[r2SCAN+rVV10] Rb2Te2Se3 (space group C2/m, #12): V/N = 35.8 Å³ per atom